formula & space group & system & functional & remark & result \\
\hline
ε-indium monoselenide & - & As replacing Se (site 1 of 2), 25% As & PBE+D3(BJ) & - & unit cell dimension a 4.056 Å; lattice constant c 16.21 Å; mean dopant-site bond length (CN = 3) 2.630 Å; volume change per atom -1.576 % \\
ytterbium telluride & Fm-3m & (001) slab, 12.5 Å film & r2SCAN & - & avg. NN distance r$_{NN}$ 3.097 Å; film thickness t from the outermost nuclear positions 9.645 Å; smallest interatomic separation 3.051 Å \\
maslovite (PtBiTe) & - & neutral Bi on the Pt site, 24-atom cell, from the pure elements & PBEsol & - & formation energy 2.15 eV \\
silver & Fm-3m & (111) slab, 9.4 Å film & SCC-DFTB (tight binding) & - & electronic density of states near the Fermi level (within about 0.2 eV) 0.358 states/eV per atom \\
Cd$_{2}$TeSe & P-4m2 & - & bond-order (force field) & - & Voigt–Reuss–Hill shear modulus 18.79 GPa; polycrystalline Young's modulus (Hill) 49.28 GPa; largest normal-mode wavenumber at the simulation cell's Brillouin-zone center 218.4 cm-1; CdTe–CdSe mixing energy (F-43m endmembers as reference) 8.488 meV per atom; ν (Hill average) 0.312; aggregate compressional wave velocity V$_{P}$ 3.426 km/s \\
MnCoSi & Pnma & - & PBE & - & net magnetic moment μ 1.13 μB per atom \\
TaMo$_{3}$N$_{4}$ & P-3m1 & (10-10) slab, 9.9 Å film & r2SCAN & - & work function φ 4.66 eV \\
Ga7P4Sb3 & R3 & - & PET-OMAD-S (machine-learned potential) & - & ΔH$_{f}$ -0.25 eV/atom \\
ZrNb$_{2}$ & Fmmm & (010) slab, 4.9 Å film & revPBE & - & work function φ 3.80 eV \\
Sc4InN5 & R-3m & neutral In-on-Sc antisite (site 2 of 2), 30-atom cell, from the pure elements & PBEsol & - & formation energy 4.59 eV \\
Pt$_{3}$Pd$_{3}$GeSi$_{2}$ & P31m & neutral missing Si atom, 27-atom cell, from the pure elements & r2SCAN & doubtful: it includes the strain energy of another functional's geometry & formation energy 3.06 eV \\
Sn$_{2}$GeSiO$_{8}$ & C2/m & - & LDA & - & unit cell dimension a 8.994 Å; lattice constant b 5.985 Å; lattice constant c 4.519 Å \\
PbFCl-type yttrium oxychloride & - & (100) slab, 3.9 Å film & PBE & - & specific surface energy 0.29 J/m² \\
K$_{2}$ClBr & R-3m & Se replacing Cl, 1 in 7 & HSE06+D3(BJ) & - & theoretical largest gap near E$_{F}$ 2.845 eV; theoretical HOMO-LUMO gap 1.771 eV; M$_{tot}$ per cell 1 Bohr magnetons; largest atomic spin magnetic moment 0.521 Bohr magnetons \\
GeSi$_{3}$ & P2$_{1}$/m & (010) slab, 7.8 Å film, hydrogen-capped & SevenNet-0 (machine-learned potential) & - & surface energy referenced to the bulk and molecular H$_{2}$ 0.032 J/m² \\
Ni$_{2}$HgPb & P-6m2 & - & PBEsol & - & electronic density of states near the Fermi level (within about 0.4 eV) 0.587 states/eV per atom \\
Ba$_{4}$Sn$_{3}$PbS$_{8}$ & P1 & - & PET-OMat-S (machine-learned potential) & - & incompressibility 23 GPa \\
Cs$_{2}$TiBrICl$_{4}$ & I4mm & - & PET-MAD-S 1.6+D3(BJ) (machine-learned potential) & - & volume 32.1 A^3/atom \\
δ3-molybdenum mononitride & - & neutral missing Mo atom (site 2 of 2), 32-atom cell, Mo-rich & MACE-MPA-0 (machine-learned potential) & - & formation energy 0.97 eV \\
rock-salt zirconium nitride & Fm-3m & (001) slab, 9.2 Å film & PBE & - & avg. NN distance r$_{NN}$ 2.217 Å; film thickness t from the outermost nuclear positions 6.962 Å; smallest interatomic separation 2.133 Å \\
MgCdZnTe$_{3}$ & P3m1 & (11-20) slab, 9.1 Å film & MACE-MPA-0 (machine-learned potential) & - & specific surface energy 0.20 J/m² \\
Mo$_{3}$InTe$_{3}$ & P6$_{3}$/m & (0001) slab, 9.1 Å film & LDA & - & electron affinity 4.67 eV \\
GeSiO4 & P-421m & N substituting for O (next to 2 Ge and 1 Si), 12.5% N & PBE+D3(BJ) & - & theoretical largest gap near E$_{F}$ 2.058 eV; theoretical HOMO-LUMO gap 0.305 eV \\
HfZr2GeSi2N8 & Pm & - & PBE0@PBE & - & theoretical band-gap energy 4.09 eV \\
beta-germanium nitride & - & neutral native N interstitial, 28-atom cell, Ge-rich & BLYP+D3 & doubtful: it includes the strain energy of another functional's geometry & formation energy 4.23 eV \\
VTa$_{3}$Si$_{4}$ & Pmm2 & W replacing Ta (site 2 of 3), 16.7% W & PW91 & - & electronic density of states near the Fermi level (within about 0.4 eV) 0.471 states/eV per atom \\
Bi2MnFeO6 & R3 & - & PBEsol & - & largest atomic spin magnetic moment 3.475 Bohr magnetons \\
Cd$_{5}$ZnSSe$_{5}$ & P3m1 & neutral Zn on the Se site (site 2 of 5), 36-atom cell & PBE+D3(BJ) & doubtful & M$_{tot}$ per cell 0.000 Bohr magnetons \\
CoNiSi$_{4}$ & Pmmn & - & LDA & - & electronic density of states near the Fermi level (within about 0.4 eV) 0.209 states/eV per atom \\
KNaPdH$_{4}$ & I-4m2 & - & r2SCAN & - & volume 15.8 A^3/atom \\
Sn$_{2}$GeSe$_{6}$ & C2/m & - & PBE+D3(BJ) & - & incompressibility 34 GPa \\
Ta$_{2}$NbC$_{3}$ & I4/mmm & - & SevenNet-0 (machine-learned potential) & - & lowest q = 0 optical phonon frequency ν$_{opt}$ (minus sign if imaginary) 69.27 cm-1 \\